Calculated properties

VMoO5F (P1) / r²SCAN+rVV10 / energy above competing phases: 38 meV/atom
Bi₃Fr₅PtSr₃ (Pmn2₁) / r²SCAN+rVV10 (remark: with spin-orbit coupling) / energy above competing phases: 96 meV/atom
B₂O₄V (P2₁) / r²SCAN+U / energy above competing phases: 65 meV/atom
CuLuO₃ (P6₁22) / r²SCAN+U / energy above competing phases: 81 meV/atom
Ag₂Mo₃Si₅ (P4/nmm) / DFT (r2SCAN) / energy above competing phases: 47 meV/atom / states at Fermi level: 0.18 per eV per atom
BC₂Hf₃ (Cmcm) / DFT (r2SCAN) / energy above competing phases: 45 meV/atom / states at Fermi level: 0.22 per eV per atom
BiO₅Sr₃ (P1) / DFT (r2SCAN) / energy above competing phases: 24 meV/atom
HfIn₂O₅ (P2₁/c) / DFT (r2SCAN) / energy above competing phases: 67 meV/atom